First-principles data

At the r2SCAN+rVV10 level, TiCp2Me2 adsorbed on hydroxylated α-Al2O3(0001), with 15.3 bridging OH per nm² (molecular adsorbate, areal density 0.73 nm⁻²) shows a sum of the net atomic Bader charges over the adsorbate of 0.00 e and a ΔE_vac on adsorption of 0.12 eV.